| crystal | space group | functional | remark | alloy formation enthalpy from the I4/mmm parent compounds Sn2CdS3 and Sn2CdTe3 [meV atom⁻¹] |
|---|---|---|---|---|
| Cd2Sn4Te5S | Cmmm | optB86b-vdW | doubtful: it includes the strain energy of another functional's geometry | 26.81 |
| Cd2Sn4Te3S3 | Amm2 | r²SCAN+SOC | doubtful: the cell and its end members may not have kept one structure | 65.22 |